{"formula": "MoVTe4", "sg": "P-6m2, No. 187", "xc": "DFT (LDA)", "density of states within about 0.2 eV of the Fermi level [states/eV per atom]": 0.394, "spin polarisation near the Fermi level [%]": -17.44, "largest spin moment on one atom [μB]": 0.720}
{"formula": "WAs2", "sg": "C2/m, No. 12", "xc": "DFT (r2SCAN)", "density of states within about 0.2 eV of the Fermi level [states/eV per atom]": 0.356}
{"formula": "HfS2", "sg": "P63/mmc", "xc": "PBE+D3(BJ)", "remark": "doubtful", "density of states within about 0.2 eV of the Fermi level [states/eV per atom]": 0.097}
{"formula": "AgBPb", "sg": "P6_3/mmc, No. 194", "xc": "rSCAN", "density of states within about 0.2 eV of the Fermi level [states/eV per atom]": 0.188}
{"formula": "InLiO", "sg": "P4/mmm, No. 123", "case": "-1.5% isotropic strain within the (001) plane", "xc": "DFT (r2SCAN)", "density of states within about 0.2 eV of the Fermi level [states/eV per atom]": 0.117, "energy relative to the unstrained cell [meV/atom]": 3.559, "mean in-plane stress, positive in tension [GPa]": -2.844}
{"formula": "Ca2SnPBr3", "sg": "P4/mmm, No. 123", "case": "+0.75% [100] uniaxial strain", "xc": "DFT (r2SCAN)", "density of states within about 0.2 eV of the Fermi level [states/eV per atom]": 0.083, "energy relative to the unstrained cell [meV/atom]": 0.408, "uniaxial stress, positive in tension [GPa]": 0.630}
{"formula": "K2NiF4-type La2CoO4", "xc": "vdW-DF2", "density of states within about 0.2 eV of the Fermi level [states/eV per atom]": 0.371, "spin polarisation near the Fermi level [%]": -66.22, "largest spin moment on one atom [μB]": 1.491, "experiment": "La2CoO4 (Cmce): ordered moment 2.9 μB (for Co)"}
{"formula": "Hf2Ta2NbC5", "sg": "R-3m, No. 166", "case": "+2% equibiaxial strain in (0001), other strain components zero", "xc": "rSCAN", "density of states within about 0.2 eV of the Fermi level [states/eV per atom]": 0.245}
{"formula": "SnReTe4", "sg": "P-6m2", "xc": "DFT (LDA)", "density of states within about 0.2 eV of the Fermi level [states/eV per atom]": 0.727}
{"formula": "In2SbBr", "sg": "P-6m2, No. 187", "case": "P = 2 GPa", "xc": "PBE+D4", "density of states within about 0.2 eV of the Fermi level [states/eV per atom]": 0.369}
{"formula": "LiIn", "sg": "Pm-3m, No. 221", "xc": "PBE+D3(BJ)", "density of states within about 0.2 eV of the Fermi level [states/eV per atom]": 0.289, "mean Fermi velocity [10⁵ m/s]": 12.43}
{"formula": "In2Ag3Sn2", "sg": "C2/m, No. 12", "xc": "WC", "density of states within about 0.2 eV of the Fermi level [states/eV per atom]": 0.366}
{"formula": "Ti2PtPdSi4", "sg": "Pm, No. 6", "xc": "WC", "density of states within about 0.2 eV of the Fermi level [states/eV per atom]": 0.308}
{"formula": "TaNb2W4Al", "sg": "P4/mmm, No. 123", "case": "+3.6% equibiaxial strain in (110), other strain components zero", "xc": "DFT (LDA)", "density of states within about 0.2 eV of the Fermi level [states/eV per atom]": 0.953}
{"formula": "Ti2AlCu", "sg": "P4mm, No. 99", "xc": "DFT (PBE)", "density of states within about 0.2 eV of the Fermi level [states/eV per atom]": 0.777, "mean Fermi velocity [10⁵ m/s]": 2.550}
{"formula": "TaGe", "sg": "F-43m, No. 216", "xc": "DFT (r2SCAN)", "density of states within about 0.2 eV of the Fermi level [states/eV per atom]": 0.685, "mean Fermi velocity [10⁵ m/s]": 4.365}
{"formula": "Ta2WGeSi4", "sg": "Pmm2", "xc": "DFT (r2SCAN)", "density of states within about 0.2 eV of the Fermi level [states/eV per atom]": 0.449}
{"formula": "hcp Ag", "sg": "P6_3/mmc, No. 194", "case": "+3% isotropic strain within the (0001) plane", "xc": "PBE+D3(BJ)", "density of states within about 0.2 eV of the Fermi level [states/eV per atom]": 0.286, "mean Fermi velocity [10⁵ m/s]": 13.09, "mean in-plane stress, positive in tension [GPa]": 5.010}
{"formula": "InGaSbBi", "sg": "R3m, No. 160", "xc": "rSCAN", "density of states within about 0.2 eV of the Fermi level [states/eV per atom]": 0.062}
{"formula": "Pt2GeSi", "sg": "P2_1/m, No. 11", "case": "+3% isotropic strain within the (010) plane", "xc": "PBEsol+SOC", "density of states within about 0.2 eV of the Fermi level [states/eV per atom]": 0.287}
{"formula": "CrSnO3", "sg": "R3", "xc": "RPBE+U", "remark": "not the ground state", "density of states within about 0.2 eV of the Fermi level [states/eV per atom]": 0.441, "largest spin moment on one atom [μB]": 2.832}
{"formula": "SrNbO3", "sg": "Pm-3m, No. 221", "case": "P = 10 GPa", "xc": "DFT (PBE)", "density of states within about 0.2 eV of the Fermi level [states/eV per atom]": 0.221}
{"formula": "ZrWN2", "sg": "R-3m, No. 166", "xc": "DFT (PBE)", "density of states within about 0.2 eV of the Fermi level [states/eV per atom]": 0.474, "mean Fermi velocity [10⁵ m/s]": 6.053}
{"formula": "Sn2CSi", "sg": "P3m1", "case": "-1.2% uniaxial strain along [0001]", "xc": "DFT (PBEsol)", "density of states within about 0.2 eV of the Fermi level [states/eV per atom]": 0.166, "mean Fermi velocity [10⁵ m/s]": 3.626, "energy relative to the unstrained cell [meV/atom]": 1.568, "uniaxial stress, positive in tension [GPa]": -1.972}